Simulation summary

MACE-MPA-0+D3(BJ) (machine-learned potential) predicts that Ba2MgTeO6 in Fm-3m has a formation energy of -2.55 eV/atom. DFT-r2SCAN gives AlB2N3 in P63mc (-0.5% biaxial strain in the (0001) plane) an a of 2.735 angstrom, a cell parameter along the c axis of 13.61 angstrom, a mass per unit volume of 3.415 g cm⁻³, a mean nearest-neighbour (NN) spacing of 1.596 angstrom, a shortest B–X distance (X in the first shell) of 1.522 angstrom and a maximum distance from B to its first-shell neighbors of 1.669 angstrom. DFT-PBEsol gives Ti4Ru3Cu in Pmmm a Debye temperature from elastic constants of 416.8 K. MACE-MPA-0+D3(BJ) (machine-learned potential) predicts that Bi3AsS6 in R3m has a mean atomic volume of 24.3 A^3/atom. DFT-HSE06 predicts that LiAg2NbSe2S2 in P2 has a highest zone-center phonon frequency of the computed cell of 437.1 cm-1 and an excess enthalpy over a mechanical mixture of P-42m LiAg2NbSe4 and P-42m LiAg2NbS4 of -2.247 meV/atom. DFT-PBEsol gives Cs4H3Br in Pmmm a mean atomic volume of 36.3 A^3/atom. DFT-r2SCAN gives Mg2HfO4 in C2/m a mean atomic volume of 12.8 A^3/atom. AK13 gives Zn2SnSiAs4 in I-42m (+1.6% biaxial strain in the (001) plane) a theoretical direct band gap of 0.663 eV. HSE06+D3(BJ) predicts that P8SeS3 in P1 has a mean atomic volume of 20.7 A^3/atom. WC gives In5GaAs2Bi4 in C2 (remark: doubtful: it includes the strain energy of another functional's geometry) a formation energy of -0.01 eV/atom. BEEF-vdW gives Ru2Pt3 in R-3m (+1.6% biaxial strain in the (0001) plane) a DOS near E_F (about ±0.2 eV) of 1.212 states/eV per atom, a strain-induced change in total energy of 11.78 meV/atom and a mean in-plane normal stress in the tension-positive convention of 7.407 GPa. DFT-PBEsol predicts that HfAuAl in F-43m (remark: doubtful: two programs disagree under PBEsol) has a mean atomic volume of 20.0 A^3/atom.